Computed values

We ran DFT (PBE) on LiSbSe2 [Pmmm] and found that its energy relative to the I41/amd ordering is 48.73 meV per atom.